First-principles data

* cubic Ir (100)/cubic TiPtGe (100): r²SCAN+rVV10 (remark: this method failed a lab check: work of separation) work of separation 4.50 J/m²
* orthorhombic Co₂Si (100)/cubic SnTe (100): r²SCAN+rVV10 shortest distance across 2.45 Å, interface dipole -0.26 eV
* amorphous Si0.8Hf0.2O1.71N0.19 on 3C-SiC: r2SCAN meta-GGA (remark: a learned potential made the glass; this method failed its lab check) insulator density 3.435 g/cm³, insulator's optical permittivity 2.557
* cubic MgS (100)/orthorhombic SrBi₂Ta₂O₉ (100) interface: r²SCAN+rVV10 with HSE06 band edges valence offset (film less substrate) 1.35 eV, conduction offset (film less substrate) 1.45 eV